We ran DFT-r2SCAN on B at the coincidence interface of Ir(111) with bcc Ta(110) (area per solute 0.77 nm², surface cell ratio 6:5, relative rotation 19.5°, residual Ta strain 0.8% / -1.3%) (remark: not checked against measurements; an idealized interface, with no sites tried inside the Ta; the conductor would break within itself first) and found that its free-surface segregation energy from an interstitial site in bulk Ir (negative if bound) (solute on the Ta fracture surface) is -1.13 eV.
We ran DFT-r2SCAN on B segregated at the Σ5 (310)[001] symmetric tilt grain boundary in fcc Ir (one solute per 0.94 nm² of boundary area) (remark: not checked against measurements) and found that its free-surface segregation energy, ΔE_seg^FS, relative to interstitial solute in bulk Ir, for the lowest-energy site on either fracture surface (negative = segregation favored) is -2.36 eV.
When interfacial B in the Ir(111)/Si₃N₄(0001) coincidence interface (beta polymorph of Si₃N₄) (area per solute 1.60 nm², supercell with 25:3 surface cells, rotation angle 30°, in-plane strains in Si₃N₄ of 3.2% and 3.2%) is calculated with DFT-r2SCAN (remark: not checked against measurements; an idealized interface, with no sites tried inside the Si3N4; the fracture surfaces are metastable; may not be fully relaxed), the free surface segregation energy, bulk Ir interstitial site → Ir fracture surface (negative when surface-bound) is -1.36 eV.
When interfacial H at coincident Ir(111)/TiN(001) (area per solute 1.02 nm², supercell with 16:11 surface cells, rotation angle 4.3°, in-plane strains in TiN of 3.6% and 0.3%) is calculated with DFT-r2SCAN (remark: not checked against measurements; an idealized interface, with no sites tried inside the TiN), the E_seg,FS (interstitial site in bulk Ir, solute on the TiN fracture surface, negative if favourable) is -0.79 eV.